GGA-PBEsol run on SrTcO3 (Imma), neutral O vacancy (6-fold site), 30-atom cell finished: DOS within ~0.4 eV of EF = 0.549 states/eV per atom
GGA-PBEsol run on tetragonal AlBa₂ (I4/mmm), Zn at the Al position, 1/9 substitution finished: DOS within ~0.4 eV of EF = 0.879 states/eV per atom
GGA-PBEsol run on hexagonal Pt₂YbB (P6₂22), neutral B vacancy, calculated in a cell of 36 atoms (remark: doubtful: the average over energy may be far from the value at the Fermi level itself, and can even change the other way) finished: DOS within ~0.4 eV of EF = 4.139 states/eV per atom
GGA-PBEsol run on cubic Co₈Mn₃Si₅ (Pm3̄m) (remark: doubtful: the average over energy may be far from the value at the Fermi level itself, and can even change the other way) finished: DOS within ~0.4 eV of EF = 0.416 states/eV per atom, spin polarization near the Fermi level = 14.85 %
optPBE-vdW run on kotulskite (PdTe) (P63/mmc), Na substituting for Pd, 1 in 16 finished: DOS within ~0.4 eV of EF = 0.522 states/eV per atom
BEEF-vdW run on TaPd2 (Immm), Pb substituting for Pd, 1 in 18 finished: DOS within ~0.4 eV of EF = 0.550 states/eV per atom
GGA-PBEsol run on hexagonal Ni₁₃Ti₃ (P6̄m2), vanadium at the Ti position (site 1 of 2), 11.1% V-doped finished: DOS within ~0.4 eV of EF = 1.072 states/eV per atom, spin polarization near the Fermi level = -19.12 %, maximum local spin moment = 0.552 μ_B
BEEF-vdW run on monoclinic Sn₂Ga₃Au₈ (C2/m) finished: DOS within ~0.4 eV of EF = 0.318 states/eV per atom
AM05 run on orthorhombic GaRh₄La₂As₃ (C222), Pt at the Rh position (site 2 of 3), 1/12 substitution finished: DOS within ~0.4 eV of EF = 0.674 states/eV per atom
GGA-PBEsol run on orthorhombic titanium sesquioxide (Pbcn) finished: DOS within ~0.4 eV of EF = 0.722 states/eV per atom
r²SCAN run on filled skutterudite Fe₄CaSb₁₂, Si at the Sb position, 1/24 substitution (remark: doubtful) finished: DOS within ~0.4 eV of EF = 0.448 states/eV per atom
LDA run on monoclinic NiIrO₄ (P2/c) finished: DOS within ~0.4 eV of EF = 0.793 states/eV per atom, spin polarization near the Fermi level = 0.32 %, maximum local spin moment = 0.176 μ_B
GGA-PBEsol run on monoclinic In₈Ag₄Sr (C2/m), neutral In self-interstitial, calculated in a cell of 26 atoms finished: DOS within ~0.4 eV of EF = 0.346 states/eV per atom
HISS run on monoclinic La₆NO₅ (C2/m), neutral O vacancy (site 1 of 3), calculated in a cell of 36 atoms finished: DOS within ~0.4 eV of EF = 0.341 states/eV per atom
r2SCAN+SOC run on Sr2Pd6BSi (R-3m), La substituting for Sr, 1 in 8 finished: DOS within ~0.4 eV of EF = 0.397 states/eV per atom
GGA-PBEsol run on trigonal TiHf₂C₃ (P3̄m1), neutral Hf vacancy (site 2 of 2), calculated in a cell of 48 atoms finished: DOS within ~0.4 eV of EF = 0.261 states/eV per atom
GGA-PBEsol run on tetragonal Ni₃PtFe₄ (P4/mmm), neutral Ni vacancy (site 2 of 3), calculated in a cell of 32 atoms finished: DOS within ~0.4 eV of EF = 0.852 states/eV per atom, spin polarization near the Fermi level = -29.69 %, total spin magnetic moment of the cell = 51.73 μ_B, maximum local spin moment = 2.735 μ_B
r2SCAN+rVV10 run on δ-Al₃FeSi₂ (Pbcn), Sb at the Si position, 1/8 substitution finished: DOS within ~0.4 eV of EF = 0.233 states/eV per atom
r²SCAN run on cubic copper aluminate (Fd3̄m), P at the O position, 1/16 substitution finished: DOS within ~0.4 eV of EF = 0.178 states/eV per atom, spin polarization near the Fermi level = -61.61 %, total spin magnetic moment of the cell = 1.008 μ_B, maximum local spin moment = 0.463 μ_B
TM run on tetragonal InPt₉Ti₂ (P4/mmm), vanadium at the Ti position, 1/4 substitution finished: DOS within ~0.4 eV of EF = 0.516 states/eV per atom, spin polarization near the Fermi level = 18.74 %, maximum local spin moment = 0.983 μ_B
HSE06 run on monoclinic Al₄Cu₃Ir₄Mo (C2) finished: DOS within ~0.4 eV of EF = 0.341 states/eV per atom
optB88-vdW run on tetragonal BiCa₂As (P4/mmm) finished: DOS within ~0.4 eV of EF = 0.449 states/eV per atom
r²SCAN run on tetragonal GaZnAu₂La (I4̄m2), Ni at the Au position, 1/10 substitution finished: DOS within ~0.4 eV of EF = 0.583 states/eV per atom
r2SCAN+rVV10+SOC run on tetragonal Sn₂AlPt₉ (P4/mmm) finished: DOS within ~0.4 eV of EF = 0.378 states/eV per atom